crystal; system; method; remark; result
bilayer of GaSe-type Ga2SeTe (Te-Ga-Ga-Se from the bottom) on ZrSe2 in AbC BccB stacking; site order bottom to top, uppercase = anion, coherently strained layers; HSE06 on r2SCAN+rVV10 geometries; not checked against measurements; "VBM at Γ relative to the vacuum level above -5.649 eV; layer 1 contribution to the VBM (layers counted from the bottom) 0.00 %; layer 2 contribution to the VBM (layers counted from the bottom) 100 %; M-point conduction-band minimum (CBM) measured from the upper-surface vacuum level -5.246 eV; share of the CBM partial charge density in layer 1 from the bottom 99 %; share of the CBM partial charge density in layer 2 from the bottom 1 %"
bilayer of GaSe-type Ga2SSe (S-Ga-Ga-Se from the bottom) on SnS2 in AbC BccB stacking; site order bottom to top, uppercase = anion, coherently strained layers; r2SCAN+rVV10; not checked against measurements; "vacuum-aligned VBM (upper-side vacuum as zero, at 0.21 of the Γ-to-K path) -6.086 eV; layer 1 contribution to the VBM (layers counted from the bottom) 8 %; layer 2 contribution to the VBM (layers counted from the bottom) 92 %; M-point conduction-band minimum (CBM) measured from the upper-surface vacuum level -4.956 eV; share of the CBM partial charge density in layer 1 from the bottom 98 %; share of the CBM partial charge density in layer 2 from the bottom 2 %"
HfSSe stacked AbC BaC on a HfSe2 layer, its S side down and Se side up (S-Hf-Se); site order bottom to top, uppercase = anion, coherently strained layers; DFT-LDA; not checked against measurements; "VBM relative to the vacuum level above -5.584 eV; E_CBM − E_vac (top side) -5.413 eV"
bilayer of GaSe-type Ga2SSe (Se-Ga-Ga-S from the bottom) on GaSe in AbbA CaaC stacking; site order bottom to top, uppercase = anion, coherently strained layers; optB86b-vdW; not checked against measurements; "VBM relative to the vacuum level above -5.945 eV; E_CBM − E_vac (top side) -4.384 eV"
bilayer of GaSe-type Ga2SSe (Se-Ga-Ga-S from the bottom) on PtSe2 in AbC AbbA stacking; site order bottom to top, uppercase = anion, coherently strained layers; rev-vdW-DF2; not checked against measurements; "VBM relative to the vacuum level above -5.688 eV; E_CBM − E_vac (top side) -4.551 eV"
a bilayer of ZrSSe (S-Zr-Se from the bottom) in AbC BaC stacking; sites lettered from the bottom, anions in capitals; optB86b-vdW; not checked against measurements; "VBM relative to the vacuum level above -5.965 eV; E_CBM − E_vac (top side) -5.406 eV"
an antiparallel bilayer of MgBr2 on SnSe2 in AbC BaC stacking; sites lettered from the bottom, anions in capitals, strained to a common lattice; r2SCAN+rVV10; not checked against measurements; "Ev relative to the top-surface vacuum level (maximum at k = 0.25 × ΓM from Γ) -6.234 eV; layer 1 contribution to the VBM (layers counted from the bottom) 100 %; layer 2 contribution to the VBM (layers counted from the bottom) 0.00 %; M-point conduction-band minimum (CBM) measured from the upper-surface vacuum level -5.144 eV; share of the CBM partial charge density in layer 1 from the bottom 99 %; share of the CBM partial charge density in layer 2 from the bottom 1 %"
6L MoS2 (AbA BcB AbA BcB CaC AbA); stacking listed bottom to top, anions in uppercase; rev-vdW-DF2 with spin-orbit coupling; not checked against measurements; "VBM at Γ relative to the vacuum level above -5.615 eV; layer 1 contribution to the VBM (layers counted from the bottom) 0.00 %; layer 2 contribution to the VBM (layers counted from the bottom) 3 %; layer 3 contribution to the VBM (layers counted from the bottom) 9 %; layer 4 contribution to the VBM (layers counted from the bottom) 28 %; layer 5 contribution to the VBM (layers counted from the bottom) 43 %"
bilayer of GaSe-type GaInS2 (S-Ga-In-S from the bottom) on PtSe2 in AbC BaaB stacking; site order bottom to top, uppercase = anion, coherently strained layers; rev-vdW-DF2; not checked against measurements; "VBM relative to the vacuum level above -6.064 eV; E_CBM − E_vac (top side) -4.836 eV"